Simulation summary

amorphous HfO2 with 6.7 OH per nm², reaction O-H* + HfCl4 → O-HfCl3* + HCl at a full inhibitor layer of methanethiol (bound by MeSH + OH* → CH3S* + H2O; 3.3 per nm²), 1.19 nm² cell
functional: r2SCAN+rVV10
remark: one patch of a glass that a learned potential made
q<sub>B</sub>(reacting O, TS) from Bader charge analysis: -1.35 e
q<sub>B</sub>(reacting H, TS) from Bader charge analysis: 0.59 e
q<sub>B</sub>(reacting Hf, TS) from Bader charge analysis: 2.42 e
q<sub>B</sub>(reacting Cl, TS) from Bader charge analysis: -0.66 e

methyl-functionalized amorphous SiO<sub>2</sub> (model of SiOCH) with 2.8 Si-CH<sub>3</sub>/nm² and 1.4 OH/nm², reaction O-H* + NiCp2 → O-Ni(C5H5)* + CpH (NiCp2 = bis(cyclopentadienyl)nickel) at a full inhibitor layer of (dimethylamino)trimethylsilane (bound by SiMe3(NMe2) + H* → SiC3H9* + C2H7N; 0.7 per nm²), 1.45 nm² periodic slab model
functional: r2SCAN+rVV10
remark: one patch of a glass that a learned potential made; the slab may have a lower form
q<sub>B</sub>(reacting O, TS) from Bader charge analysis: -1.44 e
q<sub>B</sub>(reacting H, TS) from Bader charge analysis: 0.45 e
q<sub>B</sub>(reacting Ni, TS) from Bader charge analysis: 0.84 e
q<sub>B</sub>(reacting C, TS) from Bader charge analysis: -0.18 e